[GGA-PBEsol] CaZn2P2 (P-3m1), +1.5% biaxial strain in the (11-20) plane: strain along the (11-20) plane normal = -0.697 %
[SCAN] CrAs (Pnma): net magnetic moment μ = 1.47 μB per atom; vs measured: CrAs (zincblende, F-43m): saturation moment per atom 1.5 μB (film, 300 K, epitaxial on GaAs(001), field in plane, SQUID magnetometry)
[GGA-PBE] Al4P2AsSb (R3m, rhombohedral): V/N = 23.7 Å^3/atom
[GGA-PBEsol] NiAs-type BaO (P63/mmc), -0.8% uniaxial strain along [1-100]: strain energy per atom = 0.330 meV per atom, uniaxial stress σ (positive in tension) = -0.593 GPa
[GGA-PBEsol] LiLaIn6 (P4/mmm, tetragonal), under uniaxial strain of +2% in the [110] direction: min. optical phonon freq. at Γ (imag. as negative) = 49.07 cm^-1
[GGA-PBEsol] ScY3O6 (R3, rhombohedral): calculated density = 5.008 g/cm^3, mean NN distance = 2.157 Å, lattice constant a = 5.646 Å, c-axis lattice parameter = 14.69 Å, average distance from the Y site to its 6 nearest neighbors = 2.274 Å
[r²SCAN] SiC (C2/m, monoclinic): calculated minimum direct energy gap = 1.238 eV; vs measured: SiC (3C, F-43m): smallest direct gap 5.8 eV (X5v-X1c critical point transition, assigned with band calculation, reflectivity)
[GGA-PBEsol] ZnSc2GeO6 (P-6m2, hexagonal): enthalpy of formation = -2.52 eV atom⁻¹